Calculated properties

SrAu$_{2}$O$_{4}$ in I4$_{1}$/a, tetragonal by MACE-MPA-0 (machine-learned potential) -> E$_{form}$ -1.21 eV atom⁻¹